First-principles data

We ran PET-OMat-S (machine-learned potential) on orthorhombic tantala in Cmmm (uniaxial [100] strain of -3%) and found that its elastic strain energy is 9.816 meV per atom and its uniaxial stress (+ tensile, − compressive) is -7.284 GPa. When trigonal TiSn₂SSe₅ in P3m1 (+3% strain along the [112̄0] axis, no transverse cell relaxation) is calculated with r2SCAN+D3(BJ), the elastic strain energy is 7.398 meV per atom and the uniaxial stress (+ tensile, − compressive) is 3.253 GPa. When α-aluminium fluoride in R3̄c (+2% isotropic strain within the (0001) plane) is calculated with DFT-PBE, the elastic strain energy is 1.791 meV per atom and the avg. in-plane stress (+ = tension) is 1.238 GPa. When HfSSe in R3m (+2.4% uniaxial strain along [1-100], other dimensions held) is calculated with r2SCAN+D3(BJ), the elastic strain energy is 5.938 meV per atom and the uniaxial stress (+ tensile, − compressive) is 3.450 GPa. We ran rigid-ion Morse (force field) on SrZrO3 in Pnma (-1% uniaxial strain along [010]) and found that its elastic strain energy is 1.258 meV per atom and its uniaxial stress (+ tensile, − compressive) is -2.899 GPa. When rhombohedral Zr₅C₂N₃ in R3̄m (-1.5% isotropic strain within the (0001) plane) is calculated with PET-MAD-S 1.6 (machine-learned potential), the elastic strain energy is 7.887 meV per atom and the avg. in-plane stress (+ = tension) is -6.827 GPa. When Al4P3As in R3m (-3% uniaxial strain along [1-100]) is calculated with SevenNet-l3i5 (machine-learned potential), the elastic strain energy is 6.464 meV per atom and the uniaxial stress (+ tensile, − compressive) is -3.189 GPa. We ran EAM (force field) on rhombohedral NiFe in R3̄m (-0.8% isotropic strain within the (0001) plane) and found that its elastic strain energy is 1.704 meV per atom and its avg. in-plane stress (+ = tension) is -3.279 GPa. When PbSrTi2O6 in P4mm (-1.5% uniaxial strain along [110]) is calculated with PET-OMat-S (machine-learned potential), the elastic strain energy is 1.740 meV per atom and the uniaxial stress (+ tensile, − compressive) is -2.303 GPa. We ran PET-OMat-S (machine-learned potential) on rhombohedral ordered Si₀.₅Ge₀.₅ in R3̄m (+2% isotropic strain within the (101̄0) plane) and found that its elastic strain energy is 8.541 meV per atom and its avg. in-plane stress (+ = tension) is 3.035 GPa. When monoclinic PdAu₄Cu₃Sn₄ in C2/m (uniaxial [010] strain of +0.8%) is calculated with PET-OMAD-S (machine-learned potential), the elastic strain energy is 0.278 meV per atom and the uniaxial stress (+ tensile, − compressive) is 0.677 GPa. When gallium(III) arsenide (+2% isotropic strain within the (110) plane) is calculated with DFT-PBEsol, the elastic strain energy is 7.957 meV per atom and the avg. in-plane stress (+ = tension) is 2.864 GPa.